Calculated properties

We ran HSE06 on oxygen vacancy with incorporated sulfur near the interface between amorphous HfO2 and the amorphous InGa3Zn2O8 beneath it (0.2 Å deep in a-HfO2, measured from interface 1) (remark: one site in one model; its depth differs with its charge) and found that its net spin moment (charge state +3) is 1 μB, its length of the S atom's shortest bond, to O (charge state +3) is 1.539 Å, its intrinsic atomic orbital (IAO) charge of the S atom (charge state +3) is 0.54 e and its largest Hirshfeld spin of one atom, on S (charge state +3) is 0.58 μB.
We ran HSE06-D3(BJ) on r2SCAN+rVV10 geometries on one Br atom on free-standing monolayer 1H-WS2 with one S vacancy in the upper face (where it lands from below) and found that its net spin moment is 1 μB and its computed gap between the filled and empty levels at Γ (in a periodic sheet of 80 atoms) is 1.44 eV.
When interstitial hydrogen near the interface between amorphous SiO2 and amorphous InGaZnO4 in model 2 (site in a-InGaZnO4 at 0.6 Å from interface no. 1, bound to 1 O in the +1 state and to 1 In plus 1 Zn in the -1 state) is calculated with HSE06 (remark: one site in one model), the net spin moment (charge state +1) is 0.00 μB, the length of the H atom's shortest bond, to O (charge state +1) is 0.962 Å and the intrinsic atomic orbital (IAO) charge of the H atom (charge state +1) is 0.39 e.
When O-vacancy defect near the interface of an amorphous HfO2 film on amorphous In3GaZn2O8 (3-coordinated site (all Hf) in amorphous HfO2, 1.2 Å away from interface 2) is calculated with HSE06 (remark: one site in one model; the defect moves or rebonds away from this site), the net spin moment (charge state +2) is 0.00 μB and the shortest distance across the vacancy, Hf-Hf (charge state +2) is 3.26 Å.
When missing O atom near the interface of a Si4O5N2 film on Si(001) (2-coordinated site (all Si) in amorphous Si4O5N2, 4.7 Å away from interface 1) is calculated with HSE06 (remark: one site in one model; the defect moves or rebonds away from this site), the net spin moment (charge state +1) is 1 μB, the shortest distance across the vacancy, Si-Si (charge state +1) is 3.77 Å and the largest Hirshfeld spin of one atom, on Si (charge state +1) is 0.63 μB.
We ran HSE06 on an N vacancy near the Si3N4/polar-Al0.25Ga0.75N interfaces (3.7 Å into amorphous Si3N4 from interface 2 (N face, (000-1), of Al0.25Ga0.75N), site bonded to 3 Si) (remark: one site in one model; the defect moves or rebonds away from this site) and found that its net spin moment (charge state +3) is 0.00 μB and its shortest distance across the vacancy, Si-Si (charge state +3) is 4.76 Å.
When substitutional defect F_Se in an unsupported 1T-HfSe2 sheet one monolayer thick is calculated with HSE06 (remark: such sites, shapes and spins missed their lab check), the net spin moment (charge +1) is 0.0 μB, the distance from the F atom to its nearest neighbour, Hf (charge +1) is 2.18 Å and the Bader charge of the F atom (charge +1) is -0.83 e.
When an O vacancy with added 2 H near the interface of amorphous HfO2 on amorphous InGaZnO4 (6.3 Å into the amorphous InGaZnO4 from interface 1) is calculated with HSE06 (remark: one site in one model; the passivant doesn't stay bonded at the defect), the net spin moment (charge state +3) is 1 μB and the largest Hirshfeld spin of one atom, on Ga (charge state +3) is 0.21 μB.